HfO₄Zr (Pc, #7), Y substitutional on Zr adjacent to H in an interstitial position (Y_Zr–Hᵢ), polar orthorhombic phase, Hf and Zr in alternate (001) planes, charge +1, spin 1/2, about C1 symmetry, nucleus: H with 1 O at 0.97 Å, 1 Hf at 2.43 Å, 1 Zr at 2.43 Å and 1 Y at 2.74 Å, part of the defect, 2.96 Å from the atom with the most spin
functional: PBEsol on HSE06 geometries
remark: a lower, rearranged state exists
¹H Fermi contact coupling: -0.08 MHz
T(¹H) (A∥ = A_iso + 2T): 2.01 MHz
Voronoi spin population of the atom: -0.001 electrons

a-InGaO (In:Ga = 2:1), O atom (neighbours In at 2.04 Å (which has 5 O), In at 2.15 Å (6 O), In at 2.31 Å (6 O)), defect-free, quenched sample 3
functional: LAK ΔSCF on r²SCAN geometries
remark: not checked against measurements; a learned potential made the glass
core-electron binding energy shift ΔCEBE of O 1s from the O mean in the defect-free film: -0.45 eV

transition state of the gas-phase abstraction Rh(EtCp)(CO)2 + Cl → Rh(cyclo[C(CH2CH2)CHCHCHCH])(CO)2 + HCl, doublet path
functional: ωB97X-D3(BJ)
bond-breaking C···H distance: 1.41 Å
MBO(C–H) for the breaking bond: 0.41
r_Cl–H (forming bond): 1.46 Å
MBO of the forming Cl–H bond: 0.63

second transition state in the aqueous oxidation of the Si-Ge bond of Si(OH)₃-Ge(GeH₃)₃ (a cluster model of SiGe) by HO₂⁻, 3 further explicit waters, etchant at 1 mol/L, multistep oxidation; at this point: Ge-O forms, Si-Ge breaks, O-O breaks and H transfer
functional: ωB97M-V/SMD//B3LYP-D4
Wiberg bond order between the central Si and the leaving Ge: 0.51
charge of the central Si in Knizia's intrinsic atomic orbital scheme: 1.71 e
IAO charge on the leaving Ge: -0.24 e

gas-phase Hf(N(CH₃)₂)4 + CH₃ -> Hf(CH₃NCH₂)(N(CH₃)₂)3 + CH₄
functional: r²SCAN-D4//ωB97X-D3(BJ)
remark: the same calculation in ωB97M-V missed its lab check on transition metals' reaction enthalpies
enthalpy of reaction at 298 K: -65.2 kJ mol⁻¹

N₂OSi₂, knocked-on nitrogen atom, sinoite structure, axes c < b < a, bonded to 3 Si, 200-atom cell at 0 K, kicked about 3° off the line of one of its bonds, towards that neighbour, 3° from pointing at a bonded neighbour, 167° from the c axis, on a line that passes 0.1 Å from the Si atom 1.7 Å ahead, one trajectory after a recoil of 74 eV
functional: HSE06 on r²SCAN geometries
remark: not checked against measurements
trajectory's peak potential energy above that of the defect-free crystal: 51.93 eV

zinc-blende GaAs (F-43m), interstitial Fe, net spin 4 μB at charge +2 and 3 μB at charge +1, in a metastable form at charge +1
functional: DFT (r2SCAN)
remark: such values missed their lab check
spectral width of the emission at T = 0 K (e⁻ capture, initial q = +2): 0.11 eV

unsupported 2-cation-layer HfO₂ (001) slab cleaved from the tetragonal P42/nmc phase, indexed on a 3.6 × 3.6 × 5.2 Å cell, with 2 H2O taken up on each face per 25 Å² cell
functional: r²SCAN+rVV10
remark: this method missed its lab check; it may have no barrier to the lower form; only metastable
specific surface energy (mean of both faces, relative to the crystal and free H2O at 0 K): 0.0 J/m²

ZnF₂(110) with a single ZnF₂ unit added, ligand transfer F* + Hhfac → hfac* + HF, which hands hfac to the added Zn atom (originally bonded to 5 F), 1.65 nm² cell
functional: rev-vdW-DF2//r²SCAN+rVV10
remark: not checked against measurements
E(most strongly bound state found) − E(separated reactants): -1.70 eV
ΔE (most strongly bound state found → separated products): 0.97 eV

rhombohedral YOF (R-3m), Be on Y's site
functional: DD-RSH-CAM
nearest-neighbor Be-O distance (charge state +3): 1.57 Å
off-center displacement of Be (charge state +3): 1.11 Å
nearest-neighbor Be-O distance (charge state +2): 1.54 Å
off-center displacement of Be (charge state +2): 1.13 Å
nearest-neighbor Be-O distance (charge state +1): 1.57 Å
off-center displacement of Be (charge state +1): 0.85 Å

a-GaZnO (Ga:Zn = 1:1), Ga atom (bonded to 4 O; 3.40 Å from the defect) at interstitial H (charge -1; as H on metal; nearest metals Zn at 1.6 Å, Zn at 1.8 Å, Ga at 3.1 Å, Ga at 3.1 Å and Zn at 3.3 Å)
functional: DFT (r2SCAN)
remark: such values missed their lab check; a learned potential made the glass; usually not the lowest form at this charge
⁷¹Ga quadrupolar coupling constant C_Q: 21.0 MHz
asymmetry parameter of the nuclear quadrupole interaction: 0.64

aqueous cleavage of the Si-C bond of SiF3-CH=CH2 (a cluster model of a low-k film, as made or after a plasma) by water, 3 further explicit waters, in pure water, associative path
functional: ωB97M-V/SMD//B3LYP-D4
remark: this method missed its lab check
reactant complex (RC) electronic energy relative to infinitely separated reactants: -17.7 kJ mol⁻¹
electronic energy of TS1 (Si–O bond formation) relative to the isolated reactants: -19.5 kJ mol⁻¹
electronic energy of formation of the first intermediate (adduct) from the isolated reactants: -25.5 kJ mol⁻¹
ΔE_elec of the H-transfer transition state TS2 vs. separated reactants: -16.8 kJ mol⁻¹
relative electronic energy of the second intermediate (adduct, separated reactants set to zero): -32.1 kJ mol⁻¹
electronic energy of the third transition state relative to the separated reactants (Si-O forms, Si-C breaks and 2 H transfers): 75.5 kJ/mol

oxygen-vacancy–hydrogen complex near the interface of o-Hf₀.₅Zr₀.₅O₂(100) grown on a-SiO₂, 5.7 Å into the amorphous SiO2 from interface 1
functional: DFT (r2SCAN)
remark: one site in one model; includes a wider rearrangement of the stack; not checked against measurements
passivation reaction energy with H₂ molecules as atom reservoir (exothermic if negative), Fermi level at midgap of orthorhombic Hf₀.₅Zr₀.₅O₂: -0.39 eV

diamond-cubic Ge (Fd-3m), W on Ge's site, at the measured lattice, charge -1, spin 1/2, about D2d symmetry, nucleus: Ge with 1 W at 2.45 Å and 3 Ge at 2.45 to 2.46 Å, 2.45 Å from the atom with the most spin, mean of 4 alike
functional: hybrid DFT (HSE06)
remark: the isotropic part lacks core polarization
smallest-magnitude principal value of the ⁷³Ge hyperfine tensor: 18.6 MHz
⁷³Ge principal hyperfine coupling constant of intermediate magnitude: 18.8 MHz
germanium-73 hyperfine interaction along the principal axis of strongest coupling: 20.0 MHz

Re-doped 2H-MoS₂ (P63/mmc) with 4.17% of Mo sites substituted (7.7×10²⁰ cm⁻³), bulk layered crystal, periodic array of neutral dopants, at the undoped r2SCAN+rVV10 lattice, no spin-orbit coupling
functional: TASK on r²SCAN+rVV10 geometries
remark: not checked against measurements
number of conduction-band electrons per donor: 1

reaction of SiF(NH₂)₃ with NH₃ to form Si(NH₂)₄ and HF in the gas phase
functional: PW6B95-D3(BJ)//ωB97X-D3(BJ)
remark: the same calculation in ωB97M-V missed its lab check on activation energies; the saddle lies below the separated products; part of the path wasn't followed, so the barrier may be higher
298 K activation enthalpy for the singlet channel measured from the separated-reactant asymptote: 94.0 kJ mol⁻¹

Si-doped AlSb (F-43m, 5.4×10²⁰ cm⁻³, 3.12% of Al sites substituted), periodic array of neutral dopants, at the undoped r2SCAN+rVV10 lattice, no spin-orbit coupling
functional: DFT (r2SCAN)
remark: not checked against measurements; its carriers are neither clearly free nor bound
energy of the L-point electron valley measured from the conduction-band edge, without doping: 0.229 eV
Γ-valley energy relative to the conduction band minimum in the undoped host: 0.626 eV

Ga₂Te₃ (monolayer, structure type α-In₂Se₃), in a form that is polar, but stacked as AbBaC, on the polar form's lattice
functional: DFT (r2SCAN)
remark: not checked against measurements; the gap closes away from the polar form, so it's sensitive to the k-mesh; the polar form is unstable
ΔE_tot w.r.t. the polar polymorph: 12.03 meV per 5-atom cell

GaInO₄Zn (P2/m, #10), Si substitutional on Ga adjacent to a vacancy on the In sublattice (SiGa–VIn), with its cations ordered, on the In site with 6 O neighbours at a mean 2.19 Å, net spin 1 μB at charge +1 and 2 μB at charge 0, in a metastable form at charge +1 and 0
functional: hybrid DFT (HSE06)
remark: the same atoms are lower as another defect; may be a broken-symmetry spin state; one charge is never the lowest (negative U); depends on the cell's size; from an extrapolated curve; such barriers missed their lab check, and real ones can be far lower
classical barrier for electron capture at charge state +1 (configuration-coordinate diagram): 1.53 eV
E_b (Marcus), electron capture, q = +1: 2.22 eV
classical hole trapping barrier from configuration-coordinate potential energy curves, defect charge 0 before capture: 0.12 eV
Marcus hole-capture barrier, q = 0: 0.13 eV

the gas-phase ion-pair formation e⁻ + MnCp(CO)(PF3) → MnCp(PF3)⁻ + CO⁺ + e⁻
functional: PBE0-D3(BJ)//ωB97X-D3(BJ)
remark: not checked against measurements; a ground state's spin is unsure
thermodynamic threshold energy at 0 K: 14.24 eV

amorphous phase of In-Ga-Zn-O with 5:1:6 cation stoichiometry, O atom (neighbours Zn at 1.90 Å (which has 3 O), Zn at 1.90 Å (4 O), In at 2.06 Å (6 O); 3.2 Å from the defect) at an O vacancy with one H 3.2 Å away (charge -1; as H on metal; the missing O was bonded to 1 In, 1 Ga and 1 Zn; the metals nearest to the vacant site are In at 1.7 Å, In at 2.0 Å, In at 2.3 Å, Zn at 2.3 Å and Zn at 3.7 Å)
functional: HSE06 on r²SCAN geometries
remark: such values missed their lab check; a learned potential made the glass; the structure isn't a minimum in HSE06; metals trap two of the electrons, and in HSE06 such forms are almost never as stable as charge +1
oxygen-17 quadrupolar coupling C_Q: 4.58 MHz
asymmetry parameter of the nuclear quadrupole interaction: 0.55

one argon atom introduced into the amorphous Ta₃₆Si₁₄N₅₀ structure, mean over cells, no tunneling
functional: PBEsol + harmonic transition-state theory on rescaled r²SCAN geometries and vibrations
remark: not checked against measurements; one hop may have a higher saddle; mostly host atoms move at a saddle, so the prefactor is poor; the glass itself settled at a site, which makes this unsure; the chain of hops may not join up in DFT; leaves out a cell with no converged saddle; for H in metallic glasses such barriers are mostly above the measured ones; a learned potential made the glass; may be off by several orders of magnitude
base-10 logarithm of the diffusivity in m²/s at 25 °C: -82.3
base-10 logarithm of the diffusivity in m²/s at 100 °C: -67.1
base-10 logarithm of the diffusivity in m²/s at 400 °C: -40.2

β-Si3N4 (P63/m), Hf on Si's site next to a vacancy of N, charge -2, spin 1/2, on the N site with 3 Si at a mean 1.74 Å, about Cs symmetry, nucleus: N with 3 Si at 1.72 to 1.74 Å, 3.6 Å from the atom with the most spin, mean of 2 alike
functional: PBEsol on HSE06 geometries
¹⁴N isotropic hyperfine coupling constant: 6.54 MHz
¹⁴N anisotropic hyperfine constant b (A∥ = a + 2b): 1.22 MHz
¹⁴N nuclear quadrupole coupling constant: -2.16 MHz
Voronoi spin population of the atom: 0.039 electrons

Al₂O₃ (amorphous, 7.2 surface OH per nm²), surface O atom (bonded to Al, and to N of the adsorbate; 0.5 Å below the adsorbate-free surface's top heavy atom) beside reacted atomic N (turned into NH (with H from the slab, on O)), coverage 0.90 per nm²
functional: r²SCAN on r²SCAN+rVV10 geometries
remark: one small patch, and a learned potential made the glass; the surface is metastable, as it has a lower form; other products may be lower
ground-state QTAIM charge of O: -0.85 e
net Bader charge of the core-ionized oxygen atom, core-hole charge included: -0.48 e
ground-state local spin moment of O: 0.25 μB
spin moment on the oxygen atom in the core-hole final state: 0.08 μB